Calculated properties

With r²SCAN, we obtain for HgZn3S3Te (R3m) (+0.8% biaxial strain in the (0001) plane) a total energy per atom referenced to zero strain of 0.965 meV per atom and an average in-plane stress (σ<sub>xx</sub> + σ<sub>yy</sub>)/2 (tensile > 0) of 0.895 GPa.